Computed values

KSrAs in #216 / DFT (LDA) / volume: 33.7 Å³/atom
CuAgBi in #186 / PET-OMAD-S (machine-learned potential) (remark: doubtful: it relaxed to a cell whose proportions differ from the given one's by over 8%) / volume: 20.3 Å³/atom
LaGaSe2 in #4 / hybrid DFT (HSE06) / volume: 25.0 Å³/atom
InGaAlBP4 in #82 / PET-OMAD-S (machine-learned potential) / volume: 18.8 Å³/atom
In5AlN3P3 in P3m1 / r2SCAN+SOC / volume: 19.4 Å³/atom
Sr4As2BrI in #166 / HISS / volume: 34.6 Å³/atom
Sc2Se3 in #12 / MACE-MPA-0+D3(BJ) (machine-learned potential) / volume: 23.4 Å³/atom
Ba4CuPdO6 in #12 / PET-OMat-S (machine-learned potential) / volume: 17.9 Å³/atom
Pt2Pb3Se2Te3 in #160 / r2SCAN+rVV10 / volume: 26.1 Å³/atom
SrCa2F6 in #162, (0001)-plane biaxial strain: +1.6% / PET-OMat-S (machine-learned potential) / volume: 17.6 Å³/atom
BeZn3S4 in #121 / DFT (r2SCAN) / volume: 18.1 Å³/atom
GeC in #166, (0001)-plane biaxial strain: -1.5% / SCAN+rVV10 / volume: 11.9 Å³/atom